DFT results

Pt$_{2}$Bi (space group P4/nmm), ε$_{biax}$ = -1% in the (100) plane | PET-OMAD-S (machine-learned potential) | strain energy: -0.064 meV atom⁻¹ | direction-averaged in-plane stress σ$_{ip}$ (positive for tension): 0.044 GPa
Hf$_{2}$TiC$_{3}$ (space group P2/m), ε$_{biax}$ = -1.2% in the (001) plane | GGA-PBEsol (remark: doubtful) | strain energy: 5.731 meV atom⁻¹
TaMo$_{3}$S$_{7}$Te (space group Cm), (100) biaxial strain, ε$_{∥}$ = -1.5%, ε$_{⊥}$ = 0 | r2SCAN+D3(BJ) | strain energy: 7.514 meV atom⁻¹ | direction-averaged in-plane stress σ$_{ip}$ (positive for tension): -4.059 GPa
Nb2CN (space group R-3m), -2.25% biaxial strain in the (0001) plane | SevenNet-l3i5 (machine-learned potential) | strain energy: 13.19 meV atom⁻¹ | direction-averaged in-plane stress σ$_{ip}$ (positive for tension): -8.461 GPa
Pb2SnSeTe2 (space group Imm2), +1.6% biaxial strain in the (010) plane, other dimensions held | r²SCAN | strain energy: 3.999 meV atom⁻¹ | direction-averaged in-plane stress σ$_{ip}$ (positive for tension): 1.194 GPa
Al$_{3}$As$_{2}$Sb (space group P3m1), (11$\bar{2}$0) biaxial strain, ε$_{∥}$ = -4.5%, ε$_{⊥}$ = 0 | GGA-PBE | strain energy: 52.08 meV atom⁻¹ | direction-averaged in-plane stress σ$_{ip}$ (positive for tension): -7.846 GPa
Cu2ZnSiS4 (space group Pmn21), -3.6% biaxial strain in the (001) plane, other dimensions held | GGA-PBEsol (remark: doubtful) | strain energy: 32.50 meV atom⁻¹
ordered CdS$_{0.75}$Se$_{0.25}$ (space group P3m1), ε$_{biax}$ = -0.5% in the (0001) plane | PET-OMat-S (machine-learned potential) | strain energy: 0.353 meV atom⁻¹ | direction-averaged in-plane stress σ$_{ip}$ (positive for tension): -0.421 GPa
Si$_{6}$CGe$_{5}$ (space group P3m1), ε$_{biax}$ = -0.8% in the (0001) plane | PET-OMat-S (machine-learned potential) | strain energy: 1.436 meV atom⁻¹ | direction-averaged in-plane stress σ$_{ip}$ (positive for tension): -1.437 GPa
β-TaNO (space group P21/c), -3.6% uniaxial strain along [001] | r²SCAN | strain energy: 18.72 meV atom⁻¹ | uniaxial stress (+ tensile, − compressive): -14.72 GPa
Hf$_{2}$Zr$_{2}$C$_{3}$N (space group R$\bar{3}$m), ε$_{biax}$ = -3.6% in the (0001) plane | SevenNet-l3i5 (machine-learned potential) | strain energy: 51.39 meV atom⁻¹ | direction-averaged in-plane stress σ$_{ip}$ (positive for tension): -18.86 GPa
Sc$_{5}$AlN$_{6}$ (space group C2/m), ε$_{biax}$ = +1.6% in the (001) plane | PET-OMAD-S (machine-learned potential) | strain energy: 6.991 meV atom⁻¹ | direction-averaged in-plane stress σ$_{ip}$ (positive for tension): 6.316 GPa
Rh2O3(II)-type In$_{2}$O$_{3}$, ε$_{biax}$ = -1.5% in the (100) plane | PET-MAD-S 1.6 (machine-learned potential) | strain energy: 4.846 meV atom⁻¹ | direction-averaged in-plane stress σ$_{ip}$ (positive for tension): -4.203 GPa
TaWMo$_{2}$Se$_{8}$ (space group Cm), ε = +2.25% along [010], all other strain components zero | LDA | strain energy: 5.677 meV atom⁻¹ | uniaxial stress (+ tensile, − compressive): 3.918 GPa
In$_{2}$GaSb$_{3}$ (space group Imm2), +3.6% [100] uniaxial strain | r²SCAN (remark: doubtful) | strain energy: 7.973 meV atom⁻¹
InAl$_{3}$AsBi$_{3}$ (space group Cm), ε$_{biax}$ = +2.4% in the (001) plane | GGA-PBEsol | strain energy: 7.453 meV atom⁻¹ | direction-averaged in-plane stress σ$_{ip}$ (positive for tension): 1.596 GPa
HfTa4W2C7 (space group R3m), -1.5% biaxial strain in the (0001) plane | PET-OMat-S (machine-learned potential) | strain energy: 8.591 meV atom⁻¹ | direction-averaged in-plane stress σ$_{ip}$ (positive for tension): -8.153 GPa
4H-Ag (space group P6$_{3}$/mmc), ε$_{biax}$ = +1.2% in the (0001) plane | EAM (force field) | strain energy: 2.522 meV atom⁻¹ | direction-averaged in-plane stress σ$_{ip}$ (positive for tension): 1.925 GPa
ordered Ta$_{1.5}$Nb$_{0.5}$O$_{5}$ (space group Amm2), ε = +1.5% along [100], all other strain components zero | CHGNet 0.3.0 (machine-learned potential) | strain energy: 2.166 meV atom⁻¹ | uniaxial stress (+ tensile, − compressive): 2.800 GPa
Pb2ZrTiO6 (space group P4mm), +2.4% biaxial strain in the (001) plane, other dimensions held | CHGNet 0.3.0 (machine-learned potential) (remark: doubtful: it relaxed to a cell whose proportions differ from the given one's by over 8%) | strain energy: 10.68 meV atom⁻¹ | direction-averaged in-plane stress σ$_{ip}$ (positive for tension): 4.808 GPa
TiVO$_{4}$ (space group I$\bar{4}$m2), [110], [001] shear strain component = +2.25% | PET-OMat-S (machine-learned potential) | strain energy: 0.811 meV atom⁻¹ | τ$_{shear}$: 0.972 GPa
ordered Ge$_{1.5}$Si$_{1.5}$N$_{4}$ (space group P$\bar{6}$), -2% [0001] uniaxial strain | PET-OMat-S (machine-learned potential) | strain energy: 6.179 meV atom⁻¹ | uniaxial stress (+ tensile, − compressive): -8.641 GPa
In4Al4As7Sb (space group Pm), +0.5% biaxial strain in the (001) plane | MACE-MPA-0 (machine-learned potential) | strain energy: 0.269 meV atom⁻¹ | direction-averaged in-plane stress σ$_{ip}$ (positive for tension): 0.316 GPa
ScInN2 (space group P4/mmm), -1.5% uniaxial strain along [001] | GGA-PBE | strain energy: 1.964 meV atom⁻¹ | uniaxial stress (+ tensile, − compressive): -3.353 GPa